Calculated properties

With PBEsol, we obtain for orthorhombic intermetallic Re₄CoNiSn₆ [Immm] (remark: doubtful: the cell and its end members may not have kept one structure) a Re₂CoSn₃–Re₂NiSn₃ mixing energy (Cmmm endmembers as reference) of -5.713 meV per atom.